First-principles data

| formula | space group | functional | result |
|---|---|---|---|
| tetragonal AuHf2Pt9 | P4/mmm | r²SCAN | ε_2 at 3 eV excluding the intraband (Drude) term 16; ε_2 at 5 eV excluding the intraband (Drude) term 10 |
| Sr6Pd2Au | P-31m | r²SCAN | ε_2 at 3 eV excluding the intraband (Drude) term 3.2; ε_2 at 5 eV excluding the intraband (Drude) term 2.0 |
| hexagonal B2CaRu3 | P6/mmm | r²SCAN | ε_2 at 0.5 eV excluding the intraband (Drude) term 55; ε_2 at 0.75 eV excluding the intraband (Drude) term 50; ε_2 at 1 eV excluding the intraband (Drude) term 49; ε_2 at 1.25 eV excluding the intraband (Drude) term 37; ε_2 at 1.5 eV excluding the intraband (Drude) term 16; ε_2 at 2 eV excluding the intraband (Drude) term 9.1 |
| tetragonal ordered TiIn0.2Al0.8 | P4/mmm | r²SCAN | ε_2 at 0.5 eV excluding the intraband (Drude) term 62; ε_2 at 0.75 eV excluding the intraband (Drude) term 33; ε_2 at 1 eV excluding the intraband (Drude) term 22; ε_2 at 1.25 eV excluding the intraband (Drude) term 21; ε_2 at 1.5 eV excluding the intraband (Drude) term 19; ε_2 at 2 eV excluding the intraband (Drude) term 17 |
| Ba3Cd2As4 | C2/m | r2SCAN+rVV10 | ε_2 at 3 eV excluding the intraband (Drude) term 12; ε_2 at 5 eV excluding the intraband (Drude) term 7.7 |
| hexagonal Ca2Sn3Zn6 | P-62m | r²SCAN | ε_2 at 0.5 eV excluding the intraband (Drude) term 12; ε_2 at 0.75 eV excluding the intraband (Drude) term 18; ε_2 at 1 eV excluding the intraband (Drude) term 23; ε_2 at 1.25 eV excluding the intraband (Drude) term 18; ε_2 at 1.5 eV excluding the intraband (Drude) term 22; ε_2 at 2 eV excluding the intraband (Drude) term 24 |
| tetragonal Hf3Mn2Rh | P4/mmm | r²SCAN | ε_2 at 3 eV excluding the intraband (Drude) term 21; ε_2 at 5 eV excluding the intraband (Drude) term 12 |
| TmCuPb | P63mc | r²SCAN | ε_2 at 3 eV excluding the intraband (Drude) term 14; ε_2 at 5 eV excluding the intraband (Drude) term 9.6 |
| orthorhombic Ag3Al2Zn | Pmmn | r²SCAN | ε_2 at 0.5 eV excluding the intraband (Drude) term 66; ε_2 at 0.75 eV excluding the intraband (Drude) term 39; ε_2 at 1 eV excluding the intraband (Drude) term 25; ε_2 at 1.25 eV excluding the intraband (Drude) term 24; ε_2 at 1.5 eV excluding the intraband (Drude) term 23; ε_2 at 2 eV excluding the intraband (Drude) term 27 |
| tetragonal ordered RhGa0.5Al0.5 | P4/mmm | r²SCAN | ε_2 at 0.5 eV excluding the intraband (Drude) term 11; ε_2 at 0.75 eV excluding the intraband (Drude) term 19; ε_2 at 1 eV excluding the intraband (Drude) term 20; ε_2 at 1.25 eV excluding the intraband (Drude) term 18; ε_2 at 1.5 eV excluding the intraband (Drude) term 15; ε_2 at 2 eV excluding the intraband (Drude) term 14 |
| tetragonal AgLa2 | I4/mcm | r²SCAN | ε_2 at 3 eV excluding the intraband (Drude) term 6.6; ε_2 at 5 eV excluding the intraband (Drude) term 3.6 |
| rhombohedral Al8Hf3Mo | R3m | r²SCAN | ε_2 at 0.5 eV excluding the intraband (Drude) term 85; ε_2 at 0.75 eV excluding the intraband (Drude) term 42; ε_2 at 1 eV excluding the intraband (Drude) term 34; ε_2 at 1.25 eV excluding the intraband (Drude) term 29; ε_2 at 1.5 eV excluding the intraband (Drude) term 24; ε_2 at 2 eV excluding the intraband (Drude) term 27 |
| Sr2Ag4BiSb3 | P-4m2 | r2SCAN+rVV10 | ε_2 at 0.5 eV excluding the intraband (Drude) term 31; ε_2 at 0.75 eV excluding the intraband (Drude) term 17; ε_2 at 1 eV excluding the intraband (Drude) term 8.5; ε_2 at 1.25 eV excluding the intraband (Drude) term 6.1; ε_2 at 1.5 eV excluding the intraband (Drude) term 4.9; ε_2 at 2 eV excluding the intraband (Drude) term 12 |
| Mg2Ag9Al4 | P-3m1 | r²SCAN | ε_2 at 3 eV excluding the intraband (Drude) term 12; ε_2 at 5 eV excluding the intraband (Drude) term 3.0 |
| orthorhombic La6SbZn5 | Cmmm | r²SCAN | ε_2 at 3 eV excluding the intraband (Drude) term 11; ε_2 at 5 eV excluding the intraband (Drude) term 5.5 |
| cubic BaBi12Pd4 | Im-3 | r2SCAN+rVV10 | ε_2 at 0.5 eV excluding the intraband (Drude) term 92; ε_2 at 0.75 eV excluding the intraband (Drude) term 48; ε_2 at 1 eV excluding the intraband (Drude) term 35; ε_2 at 1.25 eV excluding the intraband (Drude) term 34; ε_2 at 1.5 eV excluding the intraband (Drude) term 40; ε_2 at 2 eV excluding the intraband (Drude) term 22 |